{"compound": "Cu1 Mg6 Sn1", "space_group": "Amm2", "system": "In replacing Mg (site 1 of 4), dopant: In, 16.7%", "method": "WC", "average DOS within approximately ±0.4 eV of the Fermi level [states/eV per atom]": 0.383}
{"compound": "Fe1 N1 Ni1", "space_group": "P4/mmm", "system": "neutral Ni vacancy, 24-atom simulation cell", "method": "DFT (r2SCAN)", "average DOS within approximately ±0.4 eV of the Fermi level [states/eV per atom]": 0.649, "electron spin polarization in an energy window around EF [%]": -19.27, "total spin magnetic moment of the cell [μB]": 23.18, "maximum spin magnetic moment on a single atom [μB]": 2.838}
{"compound": "Ir1 Mo6 Pt1", "space_group": "Pm-3", "system": "Cu replacing Pt, 1 of 4 replaced", "method": "DFT (r2SCAN)", "average DOS within approximately ±0.4 eV of the Fermi level [states/eV per atom]": 0.969}
{"compound": "Al2 Ga3 In1 Sb6", "space_group": "C2", "method": "DFT (PBEsol)", "average DOS within approximately ±0.4 eV of the Fermi level [states/eV per atom]": 0.386, "ΔH_mix relative to InGaSb2 (C222) and AlGaSb2 (C222) [meV/atom]": -0.745}
{"compound": "CaHfAs2", "space_group": "R-3m", "system": "Zr substituting for Hf, under -0.5% of biaxial strain in the (0001) plane ({111} on the underlying cubic axes), 1 in 7", "method": "DFT (PBE)", "average DOS within approximately ±0.4 eV of the Fermi level [states/eV per atom]": 0.172}
{"compound": "HfZrN", "space_group": "Pmn21", "system": "C substituting for N, 12.5% C", "method": "DFT (PBE)", "average DOS within approximately ±0.4 eV of the Fermi level [states/eV per atom]": 0.478}
{"compound": "Ir2 Mo1 Nb1 Si2", "space_group": "Pmc21", "method": "RPBE", "average DOS within approximately ±0.4 eV of the Fermi level [states/eV per atom]": 0.543, "electron spin polarization in an energy window around EF [%]": 2.63, "maximum spin magnetic moment on a single atom [μB]": 0.291}
{"compound": "LiHg", "space_group": "R-3m", "system": "neutral Li vacancy, 32-atom cell", "method": "PBE+D3", "average DOS within approximately ±0.4 eV of the Fermi level [states/eV per atom]": 0.329}
{"compound": "Cu1 Ir3", "space_group": "Pm-3m", "method": "DFT (PBEsol)", "average DOS within approximately ±0.4 eV of the Fermi level [states/eV per atom]": 1.371, "Voigt–Reuss–Hill shear modulus [GPa]": 127.3, "modulus of elasticity (Hill average) [GPa]": 337.3, "max. Γ phonon freq. (computed cell) [cm⁻¹]": 212.6, "polarization-averaged intraband plasma energy [eV]": 6.502, "directionally averaged resistivity–mean free path product [10⁻¹⁶ Ω m²]": 5.085}
{"compound": "4H-BaRuO3", "space_group": "P63/mmc", "method": "DFT (PBE)", "remark": "doubtful", "average DOS within approximately ±0.4 eV of the Fermi level [states/eV per atom]": 0.594}
{"compound": "NiFe", "space_group": "R-3m", "system": "neutral Fe vacancy, 32-atom cell", "method": "DFT (PBE)", "average DOS within approximately ±0.4 eV of the Fermi level [states/eV per atom]": 1.113, "electron spin polarization in an energy window around EF [%]": -54.28, "total spin magnetic moment of the cell [μB]": 49.1, "maximum spin magnetic moment on a single atom [μB]": 2.602}
{"compound": "CsRbOs4O12", "space_group": "I-4m2", "system": "neutral Os vacancy, 36-atom cell", "method": "DFT (PBEsol)", "average DOS within approximately ±0.4 eV of the Fermi level [states/eV per atom]": 0.429}
{"compound": "Au3 Cd1 Sn1", "space_group": "P3m1", "method": "revPBE", "average DOS within approximately ±0.4 eV of the Fermi level [states/eV per atom]": 0.311}
{"compound": "As3 In4 N1", "space_group": "Pm-3m", "method": "vdW-DF-C09", "remark": "doubtful", "average DOS within approximately ±0.4 eV of the Fermi level [states/eV per atom]": 0.480}
{"compound": "Re1 S3 Se1 Sn1", "space_group": "P3m1", "system": "W replacing Sn, 1 of 4 replaced", "method": "vdW-DF-cx", "average DOS within approximately ±0.4 eV of the Fermi level [states/eV per atom]": 0.459}
{"compound": "C2 Nb1 Ti1", "space_group": "P4/mmm", "method": "DFT-LDA", "average DOS within approximately ±0.4 eV of the Fermi level [states/eV per atom]": 0.312}